{"compound": "Ir-on-Ir(100) thermal ALD with a CpIr(CH2=CHCH=CH2) half-cycle followed by the O3 half-cycle", "system": "doses: 10 Pa for 2 s then 100 Pa for 10 s, with 5 s purges", "method": "a mean-field microkinetic model on optB88-vdW//rev-vdW-DF2 (worse than guessing on published processes)", "remark": "this model missed its lab check; depends on steps whose barriers are unknown; the model has no sink for the precursor's carbon, so any that stays limits growth; no growth of Ir; that may be false, as this functional puts deposition too far uphill; the outcome rests on a by-product's vapour pressure, which is very unsure", "net Ir growth per cycle (400 °C) [atoms/nm²]": -0.14}